Within AM05, AuTa (P21/m) (on the lattice of VAu) (remark: doubtful) is found to have an electronic density of states near the Fermi level (within about 0.2 eV) of 0.704 states/eV per atom.
palladium ditelluride (PdTe2) (Pnnm) was studied in optPBE-vdW, where its electronic density of states near the Fermi level (within about 0.2 eV) equals 0.545 states/eV per atom.